First-principles data

Task: estimate the PBEsol result for Cu₂P₂O₇ [P2₁/c].
Answer: maximum local spin moment 0.649 Bohr magnetons